r2SCAN+rVV10 predicts that the Ir(111)/Pca2_1-Hf₀.₅Zr₀.₅O₂(111)/Ir(111) junction in short circuit (6 cation planes thick, ordered alloy, fcc Ir strained to fit the film, abrupt single-domain model, polarization counted from cubic fluorite, polarized from bottom to top, with one O vacancy just above cation plane 4 from the bottom (by its place in the cubic fluorite), on a site that is fourfold in the bulk, one per 45 Å², neutral cell, planes counted from the interface that the polarization points away from) (remark: not checked against measurements) has a mean cation Bader charge in cation plane 1 of 2.60 e, a mean cation Bader charge in cation plane 2 of 2.67 e, a mean cation Bader charge in cation plane 3 of 2.67 e, a mean cation Bader charge in cation plane 4 of 2.50 e, a mean cation Bader charge in cation plane 5 of 2.62 e and a mean cation Bader charge in cation plane 6 of 2.53 e.